Calculated properties

The etch step H(g) → H (on the site's own Si), with the surface's Si-Si parted (the first reaction of H• near the Si-Si back bond of (*Si)(*SiF)SiF2; once the site has reacted with 1 F2) on Si(110):F (1 F per top Si) (1.25 nm² surface cell) was studied in r²SCAN+rVV10 (remark: this method missed its lab check on barriers; another bond may react more easily; no saddle was found; semilocal DFT tends to lower or remove radicals' barriers), where its ΔE‡ relative to the initial state of the path equals 0.00 eV.
Within r²SCAN with HSE06 band edges, Na replacing Mg in ordered Mg0.5Zn0.5O (#26) (ordered alloy, under the most favorable growth conditions for the defect, Δμ_Na = -1.72 eV and Δμ_Mg = -4.85 eV relative to the elemental phases) (remark: the host itself is unstable; the chemical potentials are unsure; not checked against measurements) is found to have a charge-state +1 formation energy (EF at the VB maximum) of 2.16 eV, a charge-state -1 formation energy (EF at the VB maximum) of 2.77 eV and a formation energy for EF in the middle of the band gap of 0.83 eV.
one Ge atom adsorbed on O-covered TiN(111) (1 ML O at the positions of the next N plane) was studied in RPBE (remark: not checked against measurements; an idealized termination), where its energy of adsorption from the free atom (negative for stable adsorption) equals -2.510 eV.
Within r²SCAN+rVV10//rev-vdW-DF2, SiH(CH3)3 adsorbed on Ru(0001) precovered with 1.3 hfac per nm² (1.59 nm² cell, hfac: hexafluoroacetylacetonate) (remark: the same calculation in rev-vdW-DF2 missed its lab check on clean surfaces; an adsorbed state may be short-lived; it may split as it lands) is found to have an E_ads (negative if bound) of -1.47 eV.
OC(O)CFO* → CFO* + CO2* on Ir(100) was studied in RPBE//rev-vdW-DF2 (remark: not checked against measurements), where its ΔEr (each adsorbed species calculated separately) equals -0.30 eV.
the gas-phase dissociative electron attachment e⁻ + CoCp(thf) → Co(thf) + Cp⁻ (thf: tetrahydrofuran) was studied in B2GP-PLYP-D3(BJ)//ωB97X-D3(BJ) (remark: not checked against measurements), where its 0 K thermochemical threshold energy equals 1.89 eV.
An F atom (in F3Si; bonded to Si, and to Hf of the surface) of reacted SiF4 (split into F3Si (on Hf and O) and F (on Hf)) on monoclinic HfO2(001) after fluorination, with 7.6 F atoms/nm² in bridge sites (adsorbate coverage of 0.95 per nm²) was studied in PBEsol ΔSCF on r²SCAN+rVV10 geometries (remark: not checked against measurements; one of several forms of this termination; the surface is metastable, as it has a lower form; other products may be lower), where its chemical shift ΔEb of the fluorine 1s binding energy relative to fluorine bonded to silicon in SiF4 vapour equals -0.93 eV.
Within GGA-PBEsol, the band of the bend of OH bonded to Al and Si (the higher in wavenumber of 2 such; one mode per cell) at the reacting site after the step O-SiMe3* + AlMe3 → O-AlMe2* + SiMe4 (earlier: SiMe3(NMe2) binds at O-H and loses NMe2 as HNMe2) on α-cristobalite SiO2(101) surface with 4.9 single silanol groups per nm² (cell area 1.6 nm²) (remark: not checked against measurements; the product may have lower forms; rough, from few k-points) is found to have a per-cell infrared absorption intensity summed over x and y in the surface plane of 87 km/mol.